Calculated properties

1. Mn2ZnHgSb4 (P-3m1): MACE-MPA-0 (machine-learned potential) (remark: not the ground state) formation energy from the elements 0.04 eV per atom
2. Ag3IBr2 (No. 164): DFT (PBE) formation energy from the elements -0.34 eV per atom
3. Sr3Co8Al (P63/mmc): DFT (PBE) formation energy from the elements 0.22 eV per atom
4. HfZrO4 (No. 88): vdW-DF-cx (remark: doubtful: it includes the strain energy of another functional's geometry) formation energy from the elements -3.67 eV per atom
5. GaB6As5Sb2 (R3m): DFT (r2SCAN) (remark: doubtful: it includes the strain energy of another functional's geometry) formation energy from the elements 0.09 eV per atom
6. Cu2SeTe (No. 187): DFT (PBEsol) formation energy from the elements -0.02 eV per atom
7. Pb2SnTi3O9 (No. 123): DFT (r2SCAN) (remark: doubtful: it includes the strain energy of another functional's geometry) formation energy from the elements -2.51 eV per atom
8. LuYO3 (No. 156): DFT (PBE) formation energy from the elements -3.49 eV per atom